First-principles data

amorphous oxide of Ga and Zn in the atomic ratio 1:2, O atom (bonded to 1 Ga and 3 Zn; 2.96 Å from the defect) at an O vacancy (charge +2; the missing O was bonded to 1 Ga and 2 Zn; nearest metals Zn at 2.3 Å, Zn at 2.6 Å, Ga at 2.9 Å, Zn at 3.1 Å and Zn at 3.1 Å) by r2SCAN (remark: such values missed their lab check; a learned potential made the glass) → ¹⁷O quadrupolar coupling constant C_Q -1.82 MHz, EFG asymmetry parameter η 0.87
H interstitial near the amorphous Al₂O₃/monolayer MoS₂ interface, 0.4 Å into the monolayer MoS2 from interface 2, bonded to 1 S at charge +1, bonded to 1 S at charge -1 by HSE06+D3(BJ) (remark: one site in one model) → total spin moment in charge state +1 0.00 Bohr magnetons, closest-neighbor bond length of the H atom, to S, charge state +1 1.355 Å, net atomic charge on the H atom from IAO population analysis, charge state +1 0.19 e
Hf(HCl)(NH₂)Cl₂* dissociation into Hf(NH₂)Cl₂* and HCl* on the Hf/N-terminated HfN(100) surface by rev-vdW-DF2 (remark: freeing the products takes more than this barrier; a reactant or product has no intact minimum; further bonds break past the saddle) → breaking Hf-Cl bond distance at the TS 3.62 Å, ν‡ (magnitude of the imaginary frequency, fixed slab) 59 cm-1, q_ads(TS), net Bader charge -0.49 e, ΔZPE‡ (forward) -0.01 eV
InP (F-43m), interstitial Cu at the In core of the Lomer edge dislocation, Burgers vector 1/2⟨110⟩, line along ⟨110⟩, glide plane (001), core structure: 5/7 ring, one defect per 16.7 Å of line by r2SCAN (remark: the crystal between the cell's cores is strongly sheared) → Cu nearest-neighbour distance at the dislocation core (q = +1) 2.31 Å, q_Löwdin(Cu) at the dislocation core, defect charge q = +1 0.80 e, core-centre distance of the minimum-energy site, charge +1 4.9 Å, excess Voronoi cell volume in the defect-free core at its preferred segregation site (charge state +1) -3.8 %
4H-SiC (P63mc) with Pb on 2.78% of the Si sites (1.3×10²¹ cm⁻³), periodic array of neutral dopants, site beside 4 C (hexagonal), at the undoped r2SCAN lattice, site symmetry 3m, no spin-orbit coupling by LAK on r2SCAN geometries (remark: the same calculation in HSE06 missed its lab check; another form is close in energy, and other methods may prefer it) → calculated Eg(doped) − Eg(undoped), taken between host-like band edges -0.073 eV
amorphous InGaZnO_x (In/Ga/Zn molar ratio 1/1/2), O atom (bonded to 2 Ga and 1 Zn; 2.82 Å from the defect) at an O vacancy holding one H (charge +1; as H on metal; the missing O was bonded to 2 Ga and 1 Zn; nearest metals Ga at 1.8 Å, Zn at 2.2 Å, Ga at 2.9 Å, Zn at 3.1 Å and Zn at 3.2 Å) by r2SCAN (remark: such values missed their lab check; a learned potential made the glass; includes a lasting rearrangement of the glass) → ¹⁷O quadrupolar coupling constant C_Q 5.57 MHz, EFG asymmetry parameter η 0.15
interstitial Si near the interface of Si4O5N2 on Si(001), 4.4 Å into the amorphous Si4O5N2 from interface 1, bonded to 1 N + 1 O at charge +2, bonded to 1 H + 1 N + 1 O + 1 Si at charge 0, Fermi level at the VBM of Si, against Si by HSE06 (remark: one site in one model; not checked against measurements) → E_f (q = +2) 3.49 eV, E_f (q = +1) 3.04 eV
aqueous Si-N acid hydrolysis of Si(OH)₃-NHSiH₃ (SiN cluster model) with H₃O⁺, 6 further explicit waters, etchant at 1 mol/L, associative path by ωB97M-V/SMD//B3LYP-D4 (remark: this method missed its lab check) → reactant complex (RC) electronic energy relative to infinitely separated reactants -58.2 kJ/mol, electronic energy of the Si–O bond-forming first transition state with respect to the separated reactants -42.9 kJ/mol, electronic energy of the intermediate (IM, adduct) relative to the separated-reactant asymptote -63.8 kJ/mol, electronic energy of the second transition state (Si–N bond breaking with hydrogen transfer) with respect to the isolated reactants -38.9 kJ/mol, E_elec(PC) rel. to isolated reactants -107.5 kJ/mol
cubic In₃AlAs₄ (P4̄3m), K atom occupying an In lattice site, an ordered alloy by DD-RSH-CAM (remark: a further charge may be stable) → highest stable charge state 0.00 e, lowest stable defect charge state -2 e
OH-covered bixbyite In₂O₃(111), bridging OH site density 3.4 per nm², reaction OH* + H2O2 → OOH* + H2O (surface group's replacement), 1.78 nm² cell by r2SCAN+rVV10 (remark: not checked against measurements; a higher saddle may lie on the way; the barrier may be largely the molecule's release from another site; the saddle may be that of another motion) → activation barrier from the adsorbed state 0.43 eV, transition state energy with respect to the isolated reactants -1.09 eV, reverse reaction barrier measured from an intermediate 0.14 eV, energetic span of the reaction path, desorption included (largest rise from any state to a later one) 1.11 eV
adsorbate-free TiC(100), ordered monolayer of the carboxylic acid C5H10O2 (R-COOH → RCOO* + ½ H2, R = butyl), 5.36 molecules per nm², 1 per cell by optB88-vdW on rev-vdW-DF2 geometries (remark: this kind of calculation missed its lab check; such changes were mostly too negative; noisy by about 0.05 eV) → change in work function after coating (Δφ) -0.33 eV
cubic InAl₃P₄ (P4̄3m), Bi atom occupying an Al lattice site, an ordered alloy, with the pure elements as reservoirs by HSE06 (remark: not checked against measurements) → defect formation energy at mid-gap 3.19 eV, equilibrium charge state for a mid-gap Fermi level 0.00 e, E_form at the VBM (q = +2) 1.42 eV, E_form at the VBM (q = +1) 2.03 eV, E_form at the VBM (q = 0) 3.19 eV